Simulation summary

HSE06 on r2SCAN geometries predicts that an O atom (bonded to 3 Ga; 3.26 Å from the defect) at an O vacancy with one H 2.6 Å away (charge -1; as H on metal; the missing O was bonded to 4 Ga; the metals nearest to the vacant site are Ga at 1.5 Å, Ga at 1.8 Å, Ga at 2.3 Å, Ga at 2.3 Å and Ga at 3.3 Å) in amorphous Ga₂O₃ (remark: such values missed their lab check; a learned potential made the glass; metals trap two of the electrons) has a ¹⁷O NMR quadrupolar coupling parameter C_Q of 5.68 MHz.
PBEsol predicts that the band of the Ge-H stretch of GeH bonded to three Ge (one mode per cell) at the reacting site after the step PH3(g) → PH2* + H* (at the two atoms of one dimer (bare Ge and bare Ge)) on clean Ge(001)-2×1 (2.6 nm² cell) (remark: not checked against measurements; the product may have lower forms) has an infrared band strength per cell for out-of-plane polarisation of 17 km/mol.
RPBE predicts that a 3-atom Fe cluster on bare C54 TiSi₂, (001) face (most stable structure found, including reactions with the surface) (remark: the same calculation in r2SCAN+rVV10 missed its lab check; may include a change of the surface itself; it reacts with the surface, and a lower structure may well be missing; its magnetic state differs between methods; the thin slab distorts; the surface is metastable, as it has a lower form) has an energy released per atom when isolated adatoms aggregate into the cluster (positive if exothermic) of 0.14 eV, an energy per atom relative to the bulk metal of -0.29 eV and a binding energy per atom relative to free atoms (positive = bound) of 4.56 eV.
rev-vdW-DF2//r2SCAN+rVV10 gives NH₂ adsorbed on GaN(0001) with 3/4 of the surface Ga atoms capped by H (coverage 0.95 per nm², reacted: NH3 (with H from the surface, on Ga)) (remark: not checked against measurements; the slab has an unscreened polarization field; other products may be lower) an E_ads for reactive adsorption from the gas phase (negative if exothermic) of -3.18 eV.
RPBE on rescaled r2SCAN geometries predicts that one Cl atom captured by the Mo monovacancy in Mo1 P1 (P6̄m2) (Cl uptake from HCl with H₂ evolution, at a site bordered by 2 Mo and 6 P, counting the cost of creating the vacancy by moving one Mo to its elemental phase) (remark: not checked against measurements) has a solution energy without ZPE correction of 6.16 eV and an energy of dissolution (r2SCAN ZPVE included) of 6.17 eV.
r2SCAN gives Rh on Pt's site at the top of the slip by 1/6[11-2] on (111) in Pt (Fm-3m) (remark: not checked against measurements; this method probably overstates the magnetism) a minimum segregation energy among sites near the fault, negative if attractive of -0.020 eV and a Δγ per 1% of sites (dilute random solution estimate) of -1.1 mJ/m².
r2SCAN with HSE06 band edges gives a silicon interstitial defect in Al1 Ga3 P4 (P4̄3m) (ordered structure, atoms exchanged with the bulk elements) (remark: a lower state may be missing; the guest may have taken a host atom's site; not checked against measurements) an E_form (EF at midgap) of 4.52 eV and a preferred defect charge q with the electron chemical potential at mid-gap of 0.00 e.
RPBE//rev-vdW-DF2 gives a HF adsorbate on Si-terminated NbSi₂(101̄2) bearing 16.3 F atoms nm⁻² (lateral cell area: 1.53 nm²) (remark: the same calculation in rev-vdW-DF2 missed its lab check on clean surfaces; the surface itself rearranges; the layer has a lower arrangement that the search missed; may include a further rebuilding of the surface) an adsorption energy E_ads (negative = bound) of 0.01 eV and a change in adsorbate binding energy from the clean surface (positive = weakened, negative = strengthened) of 0.07 eV.
PBE0-D3(BJ) on r2SCAN+rVV10 geometries gives the reaction Ta-O + H2S → Ta-SH + H-O of one molecule with one Ta-O bond in a-Ta₂O₅ (one scissile bond of 1.84 Å selected for a low-lying transition state, with 6 O around the target Ta and 2 Ta around the leaving O, whose other bond is at 141° to it) (remark: a learned potential made the glass; the attacked bond doesn't fully break) a calculated Γ–Γ gap of the periodic cell in the product configuration of 4.28 eV.
HSE06-D3(BJ)//r2SCAN+rVV10 predicts that the etch step (*O)2SiF2 + Cl2(g) → (*O)SiClF2 + *OCl (Cl2 breaking the Si-O back bond; once the site has reacted with 1 HF) on non-crystalline SiO₂ with free OH at an areal density of 1.4 nm⁻² (Si site with initial bond lengths Si-F 1.58, 1.58 Å and Si-O 1.59, 1.61 Å, breaking the 1.61 Å bond, 1.45 nm² cell) (remark: not checked against measurements; one patch of a glass that a learned potential made; one site of one small amorphous model; the surface is metastable, as it has a lower form) has a pre-reaction adsorption energy (negative = favorable) of -0.38 eV.
HSE06 ΔSCF on r2SCAN geometries gives an O atom (neighbours Ga at 1.84 Å (which has 4 O), Ga at 1.90 Å (5 O), Ga at 1.98 Å (5 O); 2.42 Å from the defect) at an O vacancy with two H 3.5 and 4.1 Å away (charge 0; as two H on metals; the missing O was bonded to 1 In and 2 Ga; the metals nearest to the vacant site are Ga at 2.0 Å, In at 2.0 Å, Ga at 2.3 Å, In at 3.0 Å and In at 3.5 Å) in a-In-Ga-O (cation ratio In:Ga = 1:2) (remark: not checked against measurements; a learned potential made the glass) an O 1s XPS binding energy shift vs. the mean over O atoms in the defect-free film of -0.34 eV.
rev-vdW-DF2 on r2SCAN+rVV10 geometries gives the reaction Hf-O + H2 → Hf-H + H-O of one molecule with one Hf-O bond in a-La₂Hf₂O₇ (for cleavage of an individual 1.98 Å Hf–O bond chosen for a low-lying transition state, target Hf bearing 6 O, departing O shared by 1 Hf and 2 La at 106° and 128° to that bond) (remark: not checked against measurements; a learned potential made the glass; the search is unsure in glasses with a metal; the energy may include a settling of the glass) a reactant complex energy with respect to the isolated molecule and the empty glass of 0.28 eV.
DD-PBE0 on HSE06 geometries gives a tungsten-on-hafnium substitution paired with a silicon-on-hafnium substitution in monoclinic HfO₂ (charge +1, spin 1/2, about C1 symmetry, nucleus: Hf with 7 O at 2.04 to 2.25 Å, 3.42 Å from the atom with the most spin) a net spin within the atom's Voronoi cell of 0.006 electrons.
r2SCAN gives interstitial H in amorphous In-Al oxide (In:Al = 2:1) (remark: a learned potential made the glass; not checked against measurements; leaves out levels buried in the valence band; some of its traps are shallow in r2SCAN, and may ionise in a larger cell) a σ across sites of the filled Kohn–Sham defect level (charge -1), hydroxyl with a trapped electron pair of 0.33 eV.
DD-PBE0 on HSE06 geometries predicts that Rh on Mg's site in MgO (Fm-3m) (charge 0, spin 1/2, about D4h symmetry) has a sum of Mg atomic spin populations of 0.00 electrons, a sum of O atomic spin populations of 0.20 electrons and a sum of Rh atomic spin populations of 0.79 electrons.
r2SCAN+rVV10 gives a T-phase (P4mm) PbZr₀.₅Ti₀.₅O₃ (001) layer between two grounded Cr (001) contacts (16 cation planes thick, ending in (Zr,Ti)O2 below and PbO above, ordered alloy, bcc Cr strained to fit the film, abrupt single-domain model, polarized toward the top interface, at the interface that the polarization points away from) (remark: not checked against measurements) an areal density of contacts between zirconium in the film and chromium in the electrode of 15.7 per nm², a minimum Zr(film)–Cr(electrode) interatomic distance d_min of 3.00 angstrom and an average contact length d_avg from zirconium in the film to chromium in the electrode of 3.14 angstrom.
BEEF-vdW on rev-vdW-DF2 geometries gives an ordered monolayer of the carboxylic acid C19H38O2 (R-COOH → RCOO* + ½ H2, R = octadecyl) on bare (110)-oriented copper surface (areal density 4.46 nm⁻², 2-molecule supercell) (remark: not checked against measurements; a thicker slab binds a little more weakly) a monolayer formation energy per molecule from the uncoated substrate and the vapor (negative values favorable) of -2.18 eV.
r2SCAN predicts that the Zr atom adsorbed on Si-terminated C49-ZrSi₂(130) (bulk-terminated, minimum-surface-energy termination) (remark: not checked against measurements; its lowest form is Si vacancy plus Si adatom plus Zr adatom; a lower path may exist; may depend on the cell's size; uses lower magnetic states in which it wasn't relaxed; this ideal face wouldn't be stable in equilibrium) has a Vineyard hopping prefactor ν, [001] direction of 64 THz and a TS imaginary frequency, magnitude, [001] direction of 4.1 THz.
CCSD(T)//ωB97X-D3(BJ) predicts that the gas-phase dissociative electron attachment e⁻ + TeCl(NHtBu) → Te(NHtBu)⁻ + Cl (remark: not checked against measurements) has a 0 K thermochemical limit for the reaction of 1.11 eV.
harmonic transition-state theory on RPBE//rev-vdW-DF2 predicts that the reaction Al(C₂H₅)₃* → Al(C₂H₅)₂* + C₂H₅* on the Al/Ni termination of NiAl(110) precovered by iPr-amd at 0.6 per nm² (1.64 nm² cell, iPr-amd: N,N'-diisopropylacetamidinate) (remark: may be too fast, as any rise to the separated fragments isn't counted; the reactant is unbound in this method, so this means little) has a log10 of the forward rate coefficient in s⁻¹ at 200 °C of 9.2, a log10 of the forward rate coefficient in s⁻¹ at 300 °C of 9.8 and a log10 of the forward rate coefficient in s⁻¹ at 400 °C of 10.2.
r2SCAN predicts that an aluminum vacancy paired with a silicon-on-aluminum substitution in zinc-blende AlAs (F4̄3m) (in the q = -2 charge state) (remark: leaves out electrons in basins with no nucleus) has an As Bader charge (one atom, 4.2 Å from the defect center) of -1.69 e, an average partial charge from Bader analysis of 2 aluminum atoms 4.4 Å away from the defect center of 1.96 e, an average partial charge from Bader analysis of 4 aluminum atoms 5.2 Å away from the defect center of 1.97 e and an Al Bader charge (one atom, 5.9 Å from the defect center) of 1.97 e.
LDA gives wurtzite AlN co-doped with B (4.17% of cation sites) and Lu (4.17% of cation sites) (fully relaxed, one Al₄₄B₂Lu₂N₄₈ SQS, uniform switching through the layered hexagonal (P6_3/mmc) structure) (remark: not checked against measurements) a ferroelectric switching energy barrier of 217.8 meV per formula unit, a relative energy of the reversed state (initial state = 0, dopants not redistributed) of -1.1 meV per formula unit and a spontaneous polarization Ps (half the switched charge along c) of 135.6 μC cm⁻².
HSE06 on r2SCAN geometries gives an In atom (bonded to 4 O at 2.04 to 2.08 Å) in a-In-Zn-O (cation ratio In:Zn = 1:3) (defect-free quenched configuration #5) (remark: such values missed their lab check, which had only other elements; a learned potential made the glass) a C_Q (e²qQ/h) of ¹¹⁵In of -214 MHz.
rev-vdW-DF2//r2SCAN+rVV10 gives the reaction Zn* + 2 F* + HCOOH(g) → ZnF(HCOO)(g) + HF(g) at the added Zn atom (originally bonded to 5 F) on (110) surface of ZnF₂ with one extra ZnF₂ unit (A = 1.65 nm² per surface cell) (remark: r2SCAN+rVV10 missed its lab check on which materials etch) an overall reaction energy, normalised to the number of atoms removed of 1.69 eV.